Simulation summary

1. La₃Ni₂Pd₂Si₄ (space group Immm): r²SCAN La 5d contribution to N(E_F) in states per eV per La atom 0.76, La 4f contribution to N(E_F) in states per eV per La atom 0.071, Ni 3d contribution to N(E_F) in states per eV per Ni atom 0.59, Pd 4d contribution to N(E_F) in states per eV per Pd atom 0.36, Si 3p contribution to N(E_F) in states per eV per Si atom 0.48